Calculated properties

Beryllium substituting for hafnium (BeHf) in monoclinic HfO2 (charge -1, spin 1/2, about C1 symmetry, nucleus: O with 3 Hf at 2.11 to 2.24 Å and 1 O at 2.19 Å, with the most spin) was studied in r²SCAN on HSE06 geometries (remark: this charge is never the stable one), where its quadrupole coupling eQVzz/h of ¹⁷O equals -9.77 MHz and its net spin on the atom (in its Voronoi cell) equals 0.613 electrons.
Within optB88-vdW//rev-vdW-DF2, H abstraction from adsorbed AlH3(N(CH3)3) to give adsorbed AlH2(N(CH3)3) and adsorbed H on Ru(0001) with 5.9 Cl nm⁻² preadsorbed (1.02 nm² of surface per periodic cell) (remark: the same calculation in rev-vdW-DF2 missed its lab check on clean surfaces' barriers; no saddle, as the path falls straight to the products; the top lies below the separated reactants or products) is found to have an energy of the proposed path's top above the adsorbed reactant of -0.03 eV and an energy of the proposed path's top relative to the gas-phase reactant of -3.50 eV.